Computed values

Crystal; Symmetry; System; Functional; Remark; Distance from the Na atom to its nearest neighbour, O (charge +1) [Å]; Displacement of the Na atom from the lattice site (charge +1) [Å]; Distance from the Na atom to its nearest neighbour, O (charge 0) [Å]; Displacement of the Na atom from the lattice site (charge 0) [Å]; Distance from the Na atom to its nearest neighbour, O (charge -1) [Å]; Displacement of the Na atom from the lattice site (charge -1) [Å]
ZrO2; Pca21; Na on Zr's site; HSE06; this charge state isn't settled; 2.17; 0.34; 2.08; 0.30; 2.08; 0.24